Simulation summary

According to PBEsol on HSE06 geometries, interstitial O in α-Al2O3 (R-3c) (charge -1, spin 1/2, about C2 symmetry, nucleus: Al with 7 O at 1.85 to 2.14 Å, 1.85 Å from the atom with the most spin, mean of 2 alike) (remark: this charge is never the stable one; the isotropic part lacks core polarization) has an isotropic ²⁷Al HFCC of -23.2 MHz and a ²⁷Al anisotropic hyperfine constant b (A∥ = a + 2b) of 0.82 MHz.

According to DD-PBE0 on HSE06 geometries, interstitial Al in wurtzite AlN (P63mc) (charge 0, spin 1/2, about Cs symmetry, nucleus: Al with 4 N at 1.89 to 2.12 Å and 1 Al at 2.48 Å, 3.0 Å from the atom with the most spin, mean of 2 alike) (remark: the isotropic part lacks core polarization) has an isotropic ²⁷Al HFCC of 33.6 MHz and a ²⁷Al anisotropic hyperfine constant b (A∥ = a + 2b) of 8.57 MHz.